## O vacancy near the interface of Al₂O₃ on cation-terminated In₀.₅Ga₀.₅As(001), 3.3 Å into the amorphous Al2O3 from interface 2, the lower cation-terminated (001) face of In0.5Ga0.5As against Al2O3, at a site bonded to 3 Al
TASK results
remark: one site in one model; a metastable level in HSE06; the same calculation in HSE06 missed its lab check
transition level above valence band of In0.5Ga0.5As (+1/0): 0.37 eV